{"compound": "Dy2O3", "space_group": "Ia-3", "system": "interstitial Ru", "method": "r2SCAN with HSE06 band edges", "remark": "a lower state may be missing; a charge may not be stable; the carriers may be the host's own; a further charge may be stable", "highest stable defect charge state [e]": 5}
{"compound": "cation–anion codoped Pca2₁ Hf0.5Zr0.5O2 (Sc on 3.12% of cation sites, F on 1.56% of anion sites)", "system": "stress-free, one quasi-random Zr16Hf15ScO63F cell, lowest unconstrained path found for polarization reversal in 32 formula units", "method": "r2SCAN+rVV10", "V_TS per cation [Å3]": 33.24, "calculated E_gap (at the transition state) [eV]": 4.6}